Compound	Case	Method	Remark	Tail tilt ⟨θ⟩ from the surface normal [degrees]
bare Rh(111)	ordered monolayer of the phosphonic acid C11H26NO3P (R-PO(OH)2 → RPO3H* + ½ H2, R = 11-aminoundecyl), 4.6 molecules per nm², 2 per cell	rev-vdW-DF2	this kind of calculation missed its lab check; such tilts were far too large	35